According to HSE06-D3(BJ)//r2SCAN+rVV10, the reaction O-H* + MgCp2 → O-Mg(C5H5)* + CpH (first ligand exchange) on germanium (100)-(2×1) surface passivated with one OH and one H per dimer, OH groups in a line on one side of the dimer row (in-plane supercell area 1.28 nm²) (remark: r2SCAN+rVV10 missed its lab check on barriers; a higher saddle may lie on the way) has an energy barrier measured from the adsorbed state of 0.53 eV, a saddle-point energy relative to the separated reactants of -0.62 eV, an energy barrier of the reverse surface reaction, from adsorbed products of 0.36 eV and an Ea,overall incl. desorption (largest energy increase from any state to a later one) of 0.53 eV.
According to ωB97M-V//r2SCAN+rVV10, the reaction O-Fe(C5H5)* + H2O → O-Fe(OH)* + CpH (co-reactant's ligand exchange; following O-H* + FeCp2 → O-Fe(C5H5)* + CpH; the grafted Fe is bonded to one O and one OH of the surface) on α-cristobalite SiO2(101) with 4.9 single silanols per nm² (1.63 nm² cell) (remark: r2SCAN+rVV10 missed its lab check on barriers) has an activation barrier from an intermediate of 0.84 eV, a saddle-point energy relative to the separated reactants of -0.03 eV, a barrier for the back reaction out of an intermediate of 0.83 eV and an Ea,overall incl. desorption (largest energy increase from any state to a later one) of 1.42 eV.
According to rev-vdW-DF2//r2SCAN+rVV10, the etch step (*Si)(*SiH)Si(OH)2 + H2O(g) → (*SiH)Si(OH)3 + *SiH (H2O breaking the Si-Si back bond; once the site has reacted with 1 H2O) on Si(110):H (1 H per top Si) (A_cell = 1.25 nm²) (remark: r2SCAN+rVV10 missed its lab check on barriers) has an activation energy Ea with respect to the adsorbed reactant state of 1.10 eV, a relative TS energy (separated reactants = 0) of 0.62 eV, an Ea,rev of 2.06 eV and a ΔE‡_overall (maximum of Ej − Ei with state j after state i) of 1.10 eV.